When interstitial-type O defect near the boundary of non-crystalline HfO₂ on non-crystalline InGaZnO₄ (6.9 Å into the amorphous InGaZnO4 from interface 2, bonded to 1 In + 1 O + 1 Zn at charge 0, bonded to 1 Ga + 3 Zn at charge -2) is calculated with TASK (remark: one site in one model; includes a wider rearrangement of the stack; the defect moves or rebonds away from this site; not converged with the cell's size; its depth differs with its charge; the same calculation in HSE06 missed its lab check), the spacing of the (q/q−1) and (q+1/q) charge transition levels, U_eff = ε(q/q−1) − ε(q+1/q), at q = -1 is -1.23 eV.